Simulation summary

| Compound | Symmetry | Method | Calculated minimum direct band gap [eV] |
|---|---|---|---|
| PdPtTeO6 | P-31c | hybrid DFT (HSE06) | 2.66 |